Calculated properties

* tetragonal Hf5Se4 in I4/m, No. 87, sulfur replacing selenium, 1-in-12 replacement: r2SCAN lattice parameter a 10.41 Å, c 3.496 Å, doped-site bond distance d_avg, averaged over the 6 nearest neighbours 2.673 Å, atomic volume change ΔΩ/Ω0 -0.631 %
* tetragonal RhLaMgSi2 in I-4m2, No. 119, (100) surface, thickness t = 10.3 Å: vdW-DF-cx (remark: doubtful: it includes the strain energy of another functional's geometry) specific surface energy 1.72 J m⁻²
* orthorhombic Al6NiTi3 in Amm2, No. 38: r2SCAN density ρ 3.975 g/cm3, ⟨dNN⟩ 2.687 Å, lattice parameter a 3.966 Å, cell parameter along the b axis 3.986 Å, c 19.25 Å, mean Ti–neighbor distance (12 nearest neighbors) 2.789 Å
* Ba3In3Ga2 in P63/mmc, neutral Ba vacancy (18-fold site), 32-atom cell: r2SCAN average outward relaxation of the first-neighbor shell around the defect 0.036 Å, maximum atomic displacement in the host lattice 0.261 Å
* hexagonal CrBaS3 in P63/mmc, No. 194, (10-10) surface, thickness t = 11.4 Å: HSE06 (remark: doubtful: it includes the strain energy of another functional's geometry) specific surface energy 0.22 J m⁻²
* monoclinic PtZr2Ge in P21/m, No. 11: PBEsol formation energy -0.96 eV per atom
* rhombohedral AgRh3Ba8 in R-3m, No. 166, neutral barium self-interstitial, 24-site supercell, all Δμ = 0 relative to the elemental phases: rev-vdW-DF2 (remark: doubtful: it includes the strain energy of another functional's geometry) formation energy E_f 0.93 eV
* Pt2SSe3, 2D sheet: LDA (remark: doubtful) EA 4.82 eV
* trigonal Zn5Hg3S5Se3 in P3m1, No. 156, bromine replacing selenium (next to 4 Hg), 1-in-9 replacement: PET-OMat-S (machine-learned potential) substitution energy E_sub -0.31 eV
* rhombohedral GaInNAs in R3m, No. 160, (11-20) surface, thickness t = 9.3 Å: r2SCAN specific surface energy 0.21 J m⁻²
* A15 IrV3 in Pm-3n, No. 223: HLE17 density of states N(E) averaged over approximately EF ± 0.4 eV 1.040 states/eV per atom
* Mg2PdZn5 in I4/mmm, Mn substituting for Mg, 1 in 8: r2SCAN density of states N(E) averaged over approximately EF ± 0.4 eV 0.309 states/eV per atom, degree of spin polarisation around EF -10.96 %, maximum local spin moment 3.859 Bohr magnetons